DFT results

Ca7SnNb16O32 (Cm)
functional: r2SCANh
magnetic moment: 0.0 μB per atom

Al2 Cu1 Rh3 (#123)
functional: DFT (r2SCAN)
magnetic moment: 0.0 μB per atom